DFT results

| crystal | case | theory | remark | +1/0 CTL relative to the In₀.₅Ga₀.₅As VBM [eV] |
|---|---|---|---|---|
| an As dangling bond (backed by two Ga and one In) with O in place of the As near the interface of Al2O3 on In0.5Ga0.5As(110) | 0.6 Å into the In0.5Ga0.5As from interface 1, the upper (110) face of In0.5Ga0.5As against Al2O3 | DFT-HSE06 | one site in one model; one charge is only metastable; this method missed its lab check | -0.54 |